DFT results

Ba$_2$Co$_2$LaO$_8$Ta [#123], (001) slab, top layer a half layer of La, then 2 O by r²SCAN (remark: The ionisation energy lies outside the usual range, so it may be wrong) → magnetization integrated within the sphere around each topmost Co atom 2.43 Bohr magnetons
CdCu$_2$Gd$_2$ [#127], (100) slab, top layer Gd, then Cu by r²SCAN → magnetization integrated within the sphere around each topmost Gd atom 7.22 Bohr magnetons
CuMoO$_4$-III [#2], (101) slab, top layer O, then O by r²SCAN → magnetization integrated within the sphere around each topmost Cu atom 0.61 Bohr magnetons
CsMnSe$_3$Sm [#63], (021) slab, top layer a half layer of Sm, then Se by r2SCAN+rVV10 (remark: 4f moments left out) → magnetization integrated within the sphere around each topmost Mn atom 4.17 Bohr magnetons